RS-DDH predicts that SiF4 (I-43m) has a theoretical smallest direct gap of 15.30 eV.
TASK gives LiIrS2 (P-3m1) a hole mass (harmonic mean over directions) of 0.733 m_e.
MACE-MPA-0 (machine-learned potential) gives TiSiC2 (#186) an elastic constant C44 of 63.22 GPa, a Poisson's ratio (Hill average) of 0.317, a longitudinal speed of sound in a polycrystal of 7.646 km/s, a transverse speed of sound in a polycrystal of 3.962 km/s and an elastic Debye temperature of 583.9 K.
DFT (PBEsol) predicts that KBi2NbO6 (C2/m) has a static permittivity of 38.
BLYP predicts that BaAuInGe2 (I-4m2) (on the lattice of BaAuAgGe2) has a theoretical band gap of 0.0 eV.
vdW-DF-cx predicts that Ag4Al3 (Immm) (+1% biaxial strain in the (001) plane) has a theoretical band gap of 0.0 eV.
DFT (PBEsol) gives LuSc3Ti2Co6 (#8) a net moment of 0.2 μB/atom.
DFT (PBEsol) gives Sr2MgPbS4 (#10) a volume of 24 Å³/atom.